formula	symmetry	case	functional	remark	calculated energy gap [eV]
CuLuSi	No. 194	-	HSE06	-	0.00
IrMn2N (11-20) surface	No. 187	d_slab = 9.2 Å	HSE06	-	0.00
Zn3Si2GeP6	No. 5	-	HSE06	-	1.35
Pd2ZrBaSb2 (11-20) surface	No. 164	d_slab = 9.1 Å	r2SCAN	doubtful: the gap is so narrow that the bands may be crossed or inverted	0.06
TaCoNi2	-	(100) film, about 7 Å thick, with Mn for the outermost Co	HSE06	-	0.00
Be2H3BO5	No. 1	atomically thin sheet, 1L	HSE12s	-	4.93
MnSn	P6/mmm	(10-11) surface, 10.6 Å film	r2SCAN	-	0.00
MgCd2Y3Au2Ag	Amm2	-	r2SCAN	-	0.00